DFT results

| Crystal | Symmetry | Case | Method | Result |
|---|---|---|---|---|
| rhombohedral CoRu<sub>7</sub> | R-3m, rhombohedral | - | PBEsol | density of states within about 0.2 eV of the Fermi level 1.415 states/eV per atom; spin polarisation near the Fermi level -9.53 %; largest spin moment on one atom 1.342 μB |
| monoclinic HfO<sub>4</sub>Zr | Pc, monoclinic | - | PBEsol | lattice constant a 5.048 Å; lattice constant b 5.026 Å; lattice constant c 5.231 Å; density 8.351 g/cm³; mean distance to the nearest neighbour 2.060 Å; β of the conventional cell 90.19 ° |
| triclinic CdGa<sub>2</sub>N<sub>2</sub>O<sub>4</sub>Zn<sub>3</sub> | P1, triclinic | -1.5% uniaxial strain along [100] | HSE06 | calculated smallest direct gap 2.213 eV |
| hexagonal Cl<sub>2</sub>HY | P6<sub>3</sub>/mmc, hexagonal | +0.5% uniaxial strain along [1-100] | LDA | mean electron mass 0.71 electron masses |
| BaPbCl4 | P4/mmm | - | PET-MAD-S 1.6 (machine-learned potential) | elastic constant C44 7.58 GPa; Poisson's ratio (Hill average) 0.356; longitudinal speed of sound in a polycrystal 3.496 km/s; transverse speed of sound in a polycrystal 1.653 km/s; elastic Debye temperature 176.8 K |
| trigonal Al<sub>2</sub>AsIn<sub>4</sub>P<sub>5</sub> | P3m1, trigonal | - | r2SCAN | mean electron mass 0.11 electron masses |
| tetragonal Ca<sub>2</sub>HfO<sub>6</sub>Ti | I4/m, tetragonal | at 1.5 GPa | GW (G₀W₀@r²SCAN) | calculated band gap 4.94 eV |
| monoclinic AuIn<sub>3</sub>Pt | P2/m, monoclinic | - | mBEEF | calculated band gap 0.00 eV |